Formula & Space group & Functional & Remark & γ$_{surf}$ [J/m2] \\
\hline
Cs$_{4}$CdZnSn$_{2}$(001) & P4$_{2}$/m, No. 84 & r2SCAN+rVV10 & - & 0.20 \\
Pt$_{7}$Ga(331) & Fm$\bar{3}$m, No. 225 & r²SCAN & - & 1.75 \\
CdZnIn$_{4}$Sn$_{2}$As$_{8}$(100) & P$\bar{4}$, No. 81 & r2SCAN+rVV10 & - & 0.86 \\
2H-niobium(IV) selenide(0001) & P6$_{3}$/mmc, No. 194 & r²SCAN & - & 0.04 \\
NaBC(0001) & P6$_{3}$/mmc, No. 194 & r²SCAN & may be polar & 1.77 \\
WMoO$_{6}$(001) & P2$_{1}$/c, No. 14 & r2SCAN+U & - & 0.35 \\
Ba$_{8}$In$_{8}$O$_{19}$(130) & Cm, No. 8 & r²SCAN & may be polar & 1.02 \\
W$_{3}$Mo(211) & Pm$\bar{3}$n, No. 223 & r2SCAN+rVV10 & - & 3.98 \\